Within rev-vdW-DF2, 5-layer WS2 with AbA BcB AbA BcB AbA stacking (site letters run upward through the stack, cations lowercase and anions uppercase) (remark: not checked against measurements) is found to have an interlayer gap d between layers 1 and 2 from the bottom, measured between facing atomic planes of 3.051 Å, an interlayer gap d between layers 2 and 3 from the bottom, measured between facing atomic planes of 3.050 Å, an interlayer gap d between layers 3 and 4 from the bottom, measured between facing atomic planes of 3.050 Å and an interlayer gap d between layers 4 and 5 from the bottom, measured between facing atomic planes of 3.051 Å. A Zn atom (bonded to 4 O; to 5 O without the defect; 1.87 Å from the defect) at an O vacancy (charge 0; the missing O was bonded to 4 Zn; nearest metals Zn at 1.6 Å, Zn at 1.7 Å, Zn at 1.8 Å, Zn at 1.9 Å and Zn at 2.7 Å) in a-InGaZnO (In:Ga:Zn = 1:3:6) was studied in LAK on r2SCAN geometries (remark: such values missed their lab check; a learned potential made the glass), where its QCC C_Q for Zn-67 equals -14.7 MHz. an isolated pair of neutral Kr and Os atoms (lowest electronic state found, the interaction energy over the bare nuclei's repulsion) was studied in scalar-relativistic r2SCAN (remark: not checked against measurements; lacks spin-orbit coupling, which matters here), where its V(r)/[Z₁Z₂e²/(4πε₀r)] at a separation of 3 Å equals 1.18e-06 and its V(r)/[Z₁Z₂e²/(4πε₀r)] at a separation of 3.25 Å equals -1.94e-06. Within HSE06 on r2SCAN+rVV10 geometries, polar orthorhombic (Pca21) HfO2 with Sn on 3.12% of the cation sites and uncompensated vacancies on 1.56% of the O sites (stress-free, one quasi-random Hf31SnO63 cell, uniform polarization reversal with the polar and spacer layers swapping roles) (remark: not checked against measurements; may be too low, as this method's own top may lie elsewhere; another path to the same state is lower) is found to have a polarisation switching barrier of 49.1 meV per formula unit.